Calculated properties

crystal & case & functional & remark & result \\
\hline
cell of 16 TiO2 units in the α-PbO2 structure with 1 Ti exchanged for La and 1 O for Cl & energetically preferred among sampled configurations, mechanically free, P1 structure & r2SCAN+rVV10 & not checked against measurements; the α-PbO2-type cell is partly reconstructed; the α-PbO2-type cell's phonons weren't tested & average Ti–ligand bond length 1.926 Å; effective number of nearest neighbors around Ti 5.1; average La–ligand bond length 2.416 Å; effective number of nearest neighbors around La 6.8 \\
anatase-phase TiO2 with tungsten substituting for 2 of the titanium atoms and 1 titanium vacancy in 16 formula units & energetically preferred among sampled configurations, mechanically free, C2 structure & r2SCAN+rVV10 & not checked against measurements & average Ti–ligand bond length 1.942 Å; effective number of nearest neighbors around Ti 5.8; average W–ligand bond length 1.871 Å; effective number of nearest neighbors around W 5.1 \\